crystal  case  functional  remark  result
bare Ru(0001) substrate  ordered monolayer of the sulfonic acid C18H38O3S (R-SO3H → RSO3* + ½ H2, R = octadecyl)  BEEF-vdW on rev-vdW-DF2 geometries  not checked against measurements; a small difference, which magnifies errors  energy change per molecule added on taking the packing density from 3.17 to 3.97 per nm² (negative if energy is released) -3.2 eV; energy change per molecule added on taking the packing density from 3.97 to 4.54 per nm² (negative if energy is released) -1.1 eV
bare W(110) substrate  ordered monolayer of the phosphonic acid C11H25O3P (R-PO(OH)2 → RPO3H* + ½ H2, R = undecyl)  BEEF-vdW on rev-vdW-DF2 geometries  not checked against measurements; a small difference, which magnifies errors  energy change per molecule added on taking the packing density from 3.54 to 4.04 per nm² (negative if energy is released) -2.4 eV; energy change per molecule added on taking the packing density from 4.04 to 4.72 per nm² (negative if energy is released) -3.6 eV
bare Cu(111)  ordered monolayer of the phosphonic acid C11H25O3P (R-PO(OH)2 → RPO3H* + ½ H2, R = undecyl)  BEEF-vdW on rev-vdW-DF2 geometries  not checked against measurements; a small difference, which magnifies errors  energy change per molecule added on taking the packing density from 3.64 to 4.55 per nm² (negative if energy is released) -1.4 eV; energy change per molecule added on taking the packing density from 4.55 to 5.21 per nm² (negative if energy is released) -0.5 eV
α-Al2O3 (surface orientation (0001), no adsorbates)  ordered monolayer of the phosphonic acid C4H11O3P (R-PO(OH)2 → RPO3H* + H*, R = butyl, H* on a surface anion)  BEEF-vdW on rev-vdW-DF2 geometries  not checked against measurements; a small difference, which magnifies errors; at one density or more, protons moved, so the layer isn't quite the equation's product; at one density or more, includes a rearrangement of the surface  energy change per molecule added on taking the packing density from 2.56 to 3.41 per nm² (negative if energy is released) -0.5 eV; energy change per molecule added on taking the packing density from 3.41 to 5.11 per nm² (negative if energy is released) -2.3 eV
pristine (-111) facet of monoclinic-phase HfO2  ordered monolayer of the phosphonic acid C10H6F17O3P (R-PO(OH)2 → RPO3H* + H*, R = 1H,1H,2H,2H-perfluorodecyl, H* on a surface anion)  BEEF-vdW on rev-vdW-DF2 geometries  not checked against measurements; a small difference, which magnifies errors; at one density or more, protons moved, so the layer isn't quite the equation's product  energy change per molecule added on taking the packing density from 2.29 to 3.44 per nm² (negative if energy is released) -2.3 eV
dried a-SiO2 with strained, exposed Si sites and 1.4 free OH/nm²  inhibitor layer of butanethiol (bound by BuSH → C4H9S* + H*, opening a bond of the surface), 1.45 nm² of surface per supercell  r2SCAN+rVV10  this method missed its lab check on layers' densities and losses; one more molecule would fit; one patch of a glass that a learned potential made; sensitive to the site; the slab has a lower form  reaction energy per added molecule from 0 to 0.7 per nm² -2.75 eV; reaction energy per added molecule from 0.7 to 1.4 per nm² -1.36 eV
pristine (-111) facet of monoclinic-phase ZrO2  ordered monolayer of the carboxylic acid C19H38O2 (R-COOH → RCOO* + H*, R = octadecyl, H* on a surface anion)  optB88-vdW on rev-vdW-DF2 geometries  not checked against measurements; a small difference, which magnifies errors  energy change per molecule added on taking the packing density from 2.25 to 4.51 per nm² (negative if energy is released) -3.8 eV
bare (101)-oriented anatase TiO2 substrate  ordered monolayer of the phosphonic acid C12H11O3P (R-PO(OH)2 → RPO3H* + H*, R = biphenyl-4-yl, H* on a surface anion)  optB88-vdW on rev-vdW-DF2 geometries  not checked against measurements; a small difference, which magnifies errors  energy change per molecule added on taking the packing density from 2.58 to 3.45 per nm² (negative if energy is released) -3.6 eV
clean molybdenum (110) surface  inhibitor layer of ethanol (bound by EtOH → C2H5O* + ½ H2), 1.54 nm² of surface per supercell  optB88-vdW//r2SCAN+rVV10  r2SCAN+rVV10 missed its lab check on layers' densities and losses  reaction energy per added molecule from 5.2 to 5.9 per nm² -0.75 eV; reaction energy per added molecule from 5.9 to 6.5 per nm² -0.46 eV
bare TiN(100)  inhibitor layer of diethyl sulfide (bound by Et2S → C2H5S* + C2H5*), 1.78 nm² cell  rev-vdW-DF2//r2SCAN+rVV10  r2SCAN+rVV10 missed its lab check on layers' densities and losses; its electronic state is in doubt  reaction energy per added molecule from 2.2 to 2.8 per nm² -0.15 eV
clean Cu2O(111)  ordered monolayer of the carboxylic acid C11H5F17O2 (R-COOH → RCOO* + H*, R = 1H,1H,2H,2H-perfluorodecyl, H* on a surface anion)  optB88-vdW on rev-vdW-DF2 geometries  not checked against measurements; a non-stoichiometric surface may be more stable; a small difference, which magnifies errors; at one density or more, includes a rearrangement of the surface; at one density or more, protons moved, so the layer isn't quite the equation's product  energy change per molecule added on taking the packing density from 2.15 to 3.23 per nm² (negative if energy is released) -3.2 eV